## trigonal In₂Ga₂As₃Sb [P3m1], ε_[11̄00] = +0.8%, uniaxial
r2SCAN50 results
volume per atom: 26.3 Å³/atom

## tetragonal BaSrSbF [P4/nmm]
r2SCAN+D4 results
volume per atom: 31.8 Å³/atom

## triclinic SnPbAuCl₇ [P1]
GGA-PBEsol results
volume per atom: 27.3 Å³/atom

## trigonal Pd₂CuSn₂ [P3̄m1]
AM05 results
volume per atom: 18.1 Å³/atom

## PdB [P4/nmm]
AM05 results
volume per atom: 10.8 Å³/atom

## monoclinic Ca₄PBiCl₂ [P2/m]
HSE results
volume per atom: 28.8 Å³/atom

## monoclinic ZrW₂S₅Se [Cm], at a pressure of 6 GPa
GFN1-xTB (tight binding) results
volume per atom: 17.2 Å³/atom

## orthorhombic CrC [Cmcm]
HSE results
volume per atom: 7.8 Å³/atom